[ωB97M-V//ωB97X-D3(BJ)] gas-phase dissociation AlH(NMe2)⁻ → AlH + NMe2⁻ (remark: not checked against measurements): dissociation energy at 0 K = 2.98 eV
[HSE06 ΔSCF on r2SCAN geometries] amorphous In-Ga oxide (In:Ga = 3:1), In atom (neighbours O at 2.07, 2.07, 2.09, 2.09 and 2.29 Å; nearest metal In at 3.12 Å), defect-free, quenched sample 2 (remark: not checked against measurements; a learned potential made the glass): core-level In 3d binding-energy shift (relative to its element's mean in the defect-free film) = -0.16 eV
[rev-vdW-DF2//r2SCAN+rVV10] otherwise pristine GaAs(001)-(2×4)β2, reaction C2H5* → H* + C2H4(g) (β-hydride elimination; the group's β H atom goes to a surface As atom that is bonded to its site) at a threefold atom at the trench's edge and the dimer atom that it bears (Ga-C2H5 and bare As), slab model with a 2.55 nm² lateral cell (remark: not checked against measurements): activation barrier = 1.52 eV, reverse barrier (from the adsorbed products) = 0.36 eV, overall barrier (largest rise from any state to a later one, desorption included) = 1.52 eV
[transition-state theory on r2SCAN+rVV10 (no better than guessing on published processes)] clean Ru(0001) vs. β-Si3N4(0001) (6.0 OH/nm², 6.0 NH/nm²), initial uptake of tricarbonyl(trimethylenemethane)ruthenium after the inhibitor 3-hexyne (100 Pa; a layer with a one-molecule gap in each cell wherever it stays), P_prec = 10 Pa (remark: this method missed its lab check on sticking probabilities; first steps on ideal surfaces, not a film's selectivity; the limits are for a further step that takes 1 s or no time; the slab has a lower form; this approach missed its lab check on selectivity; uptake on Ru(0001) is rough; uptake on hydroxylated Si3N4 may be too low): lower limit of log10 of the uptake rate on Ru(0001) over that on hydroxylated Si3N4 (350 °C) = 1.5, upper limit of log10 of the uptake rate on Ru(0001) over that on hydroxylated Si3N4 (350 °C) = 4.0
[B2GP-PLYP-D3(BJ)//ωB97X-D3(BJ)] dissociative electron attachment to gas-phase RhO(OH) forming OH⁻ and RhO (remark: not checked against measurements): thermochemical threshold energy at 0 K = 1.32 eV
[rev-vdW-DF2] the reaction Rh(acac)(CO)2* + O* → Rh(CO)2* + CH3C(O)2CHC(CH3)O* on Rh(111) precovered with 7.6 O per nm², 1.57 nm² cell, acac: acetylacetonate (remark: the layer rearranges into a higher form than its reference, and a lower one may exist; the search may have missed a lower arrangement of the layer; the barrier may be too low, as DFT didn't follow the whole path; DFT didn't follow the whole path): Rh-O distance in the transition state (breaking bond) = 2.32 Å, C-O distance in the transition state (forming bond) = 1.40 Å, magnitude of the transition state's imaginary frequency (rigid slab) = 134 cm-1, net Bader charge on the adsorbate in the transition state = -0.67 e, zero-point correction to the forward barrier = -0.05 eV
[PBE0-D3(BJ)//ωB97X-D3(BJ)] gas-phase dissociative electron attachment e⁻ + ZrCpCl2 → ZrCl2⁻ + Cp (remark: not checked against measurements): thermochemical threshold energy at 0 K = 3.44 eV
[r2SCAN + dilute-defect thermodynamics] CuAl (C2/m, #12), Cu vacancy defect, Cu site, Wyckoff position 4i, nearest neighbor Al at 2.38 Å, β = 125° (remark: not checked against measurements): effective formation energy at low temperature (stoichiometric crystal) = 0.64 eV
[ωB97X-D3(BJ)] gaseous FeCl2(CO)4, name: tetracarbonyldichloroiron: Fe-Cl distance (center to ligand) = 2.272 Å, Fe-C distance (center to ligand) = 1.877 Å, smallest C-Fe-C angle = 90 degrees, largest C-Fe-C angle = 180 degrees, C-Fe-Cl angle = 90 degrees, Cl-Fe-Cl angle = 180 degrees
[transition-state theory on HSE06-D3(BJ)//r2SCAN+rVV10 with a ωB97M-V cluster correction] otherwise H-terminated Si(110), reaction SiHCl3(g) → SiHCl2* + Cl* (dissociative adsorption) at two bonded surface atoms (bare Si and bare Si), slab model with a 1.25 nm² lateral cell (remark: r2SCAN+rVV10 missed its lab check on barriers): log10 of the rate constant of crossing the barrier in s⁻¹ (from the adsorbed state, 800 °C) = 10.7, log10 of the rate constant of crossing the barrier in s⁻¹ (from the adsorbed state, 1000 °C) = 10.8
[r2SCAN meta-GGA] cubic In2O3 (Ia-3) doped with 1.9×10²¹ cm⁻³ Hf (6.25% of the In sites), periodic array of neutral dopants, site beside 6 O, at the undoped r2SCAN lattice, site symmetry 2 (remark: not checked against measurements; another form is close in energy, and other methods may prefer it): change from spin-orbit coupling in the Fermi level's depth in the band (undoped host with as many electrons in rigid bands) = -0.002 eV
[DFT-LDA] (Ca, Si)-codoped w-AlN with Ca on 8.33% and Si on 8.33% of cation sites, (0001) film, +1% biaxial strain, one Al40Ca4Si4N48 SQS (remark: not checked against measurements): static permittivity perpendicular to c (at fixed strain) = 8.90, static permittivity along c (at fixed strain) = 10.60
[transition-state theory on rev-vdW-DF2//r2SCAN+rVV10] hydroxylated m-ZrO2(-111) with 4.5 bridging OH/nm², reaction O-H* + HfCl4 → O-HfCl3* + HCl at a full inhibitor layer of bis(dimethylamino)dimethylsilane (bound by SiMe2(NMe2)2 + H* → SiC4H12N* + C2H7N; 2.3 per nm²), at a gas pressure of 10 Pa, in a 1.33 nm² simulation cell (remark: not checked against measurements; a higher saddle may lie on the way; from a constrained structure, not a true saddle; other bonds change too; the reference layer relaxed to a lower form; the true top may be higher; with estimated vibrations): log10 of the net rate per site in s⁻¹, ignoring competing reactions (150 °C) = -31.2, log10 of the net rate per site in s⁻¹, ignoring competing reactions (250 °C) = -25.3, log10 of the net rate per site in s⁻¹, ignoring competing reactions (350 °C) = -21.3
[scalar-relativistic ωB97M-V] an isolated pair of neutral Zn and Xe atoms, lowest electronic state found, relative to the separate atoms (remark: not checked against measurements): interaction energy (1.3 Å apart) = 51.61 eV, interaction energy (1.4 Å apart) = 35.62 eV, interaction energy (1.5 Å apart) = 24.89 eV, interaction energy (1.6 Å apart) = 17.59 eV, interaction energy (1.8 Å apart) = 9.091 eV, interaction energy (2 Å apart) = 4.942 eV
[PBE0-D3(BJ)] the gas-phase reaction Sn(OtBu)4 + H2O → Sn(OH)(OtBu)3 + tBuOH: magnitude of the transition state's imaginary frequency = 865 cm-1, O-H distance in the transition state (breaking bond) = 1.242 Å, Sn-O distance in the transition state (breaking bond) = 2.113 Å, O-H distance in the transition state (forming bond) = 1.174 Å, Sn-O distance in the transition state (forming bond) = 2.183 Å
[r2SCAN meta-GGA] GaN (wurtzite), La content 33.3% of cation sites, Ga32La16N48 SQS (one configuration), (0001) film strained biaxially by +1%, homogeneous +P to -P or reverse switching through the layered hexagonal structure (remark: the same calculation in r2SCAN+rVV10 missed its lab check; real films switch at far lower fields): intrinsic coercive field from the path's steepest slope (forward) = 34.8 MV/cm, intrinsic coercive field from the path's steepest slope (backward) = 28.0 MV/cm
[PBEsol on r2SCAN+rVV10 geometries] perovskite CaTiO3, (111) film at +2% biaxial strain, space group Pc, pseudocubic axes a ≤ b ≤ c (remark: not checked against measurements): mean Born effective charge of O along a = -3.07 e, mean Born effective charge of O along b = -3.07 e, mean Born effective charge of O along c = -2.99 e
[r2SCAN meta-GGA] H interstitial defect in the vicinity of the nitrided SiO2/4H-SiC{0001} polar-face interface, 1.0 Å into the 4H-SiC from interface 1, the Si face, (0001), of 4H-SiC against nitrided SiO2, bonded to 1 C + 1 Si at charge +1, bonded to 2 Si at charge -1 (remark: one site in one model; a metastable level in HSE06; its depth differs with its charge; the same calculation in HSE06 missed its lab check): transition level above valence band of 4H-SiC (0/-1) = 1.38 eV
[r2SCAN+rVV10] wurtzite GaN with Li on 4.17% of the cation sites and Ti on 8.33% of the cation sites, stress-free, one quasi-random Ga42Ti4Li2N48 cell: effective coordination number of N = 4.0, mean bond length of N = 1.945 Å
[r2SCAN on r2SCAN+rVV10 geometries] uncovered (110) face of molybdenum, surface Mo atom (bonded to 10 Mo, and to F and B of the adsorbate; 0.1 Å above the adsorbate-free surface's top heavy atom; one of 3 alike) beside intact adsorbed BF3, adsorbed at a surface density of 0.89 × 10¹⁴ per cm²: Bader charge of Mo (ground state) = 0.20 e, Bader charge of Mo (with the core hole, counting its charge) = -0.24 e, range of the initial-state Mo 3d5/2 shifts over the like atoms (highest less lowest) = 0.15 eV
[rev-vdW-DF2] reaction Ir(acac)(CO)2(g) → Ir(s) + 3/2 C2H2(g) + 4 CO(g) + 2 H2(g), acac: acetylacetonate (remark: this method missed its lab check, putting depositions too far uphill): electronic reaction energy = 8.03 eV, reaction free energy with each gas at 1 bar (200 °C) = 2.69 eV, reaction free energy with each gas at 1 bar (300 °C) = 1.74 eV, reaction free energy with each gas at 1 bar (400 °C) = 0.80 eV
[rev-vdW-DF2] MoF adsorbed on Si-terminated tetragonal MoSi2(112) (remark: some starts fell apart, so it may be short-lived): net Bader charge on the adsorbate = 0.04 e, work function change on adsorption (one adsorbate per 1.24 nm²) = 0.37 eV, highest harmonic wavenumber of the adsorbate = 609 cm-1
[DFT-LDA] antipolar orthorhombic (Pbca) HfO2 with Zr on 75% of the cation sites, with the dopants filling adjacent cation planes in turn, normal to the polar phase's a axis, supercell of Zr24Hf8O64, σij = 0 for all components (remark: not checked against measurements): energy relative to the polar Pca21 phase = -14.6 meV per formula unit
[r2SCAN meta-GGA] amorphous ternary oxide containing indium and gallium in a mole ratio of 2 to 1, O atom (neighbours Ga at 1.86 Å (which has 4 O), Ga at 1.91 Å (5 O), In at 2.32 Å (6 O); 2.77 Å from the defect) at an O vacancy (charge +1; the missing O was bonded to 2 In and 2 Ga; nearest metals Ga at 1.8 Å, Ga at 1.9 Å, In at 2.6 Å, In at 2.9 Å and Ga at 3.4 Å) (remark: a learned potential made the glass; this form is never the stable one in HSE06): net s spin on the atom (in its PAW sphere) = 0.003 electrons, net p spin on the atom (in its PAW sphere) = 0.051 electrons